Computed values

According to SevenNet-l3i5 (machine-learned potential), VNb3C2N2 [P3m1] has an elastic stiffness c44 of 101.7 GPa, a Hill-averaged Poisson ratio of 0.309, a v_L (polycrystal) of 8.010 km s⁻¹, a speed of sound (shear waves, polycrystal) of 4.208 km s⁻¹ and a Debye temperature from elastic wave velocities of 634.3 K.